Simulation summary

Compound & System & Functional & Ga-C distance (center to ligand) [Å] & Ga-Cl distance (center to ligand) [Å] & Smallest C-Ga-Cl angle [degrees] & Largest C-Ga-Cl angle [degrees] & Cl-Ga-Cl angle [degrees] \\
\hline
gaseous Ga(CH2Ph)Cl2⁻ & doublet, anion of: (benzyl)dichlorogallium & ωB97X-D3(BJ) & 2.041 & 2.281 & 104 & 105 & 106 \\